Calculated properties

r2SCAN on r2SCAN+rVV10 geometries run on phosphosilicate glass with one P to eight Si (modelled as Si32P4O74), one HCl molecule, at one cell's bottleneck, in a ring of 9 Si, 1 P and 10 O atoms, centred 2.14 Å from the nearest atom of the undisturbed glass, closest contact H to O 2.06 Å (remark: not checked against measurements; the glass is a bond-switching model; for the intact gas, which may also react with the glass; a lower path may be missing) finished: permeation energy barrier ΔE_perm (top of the easiest pathway through the glass, with the free gas as zero) = 1.39 eV, ETS − E_min for diffusion (TS: highest point of the easiest path through the glass, min: lowest-energy site) = 1.61 eV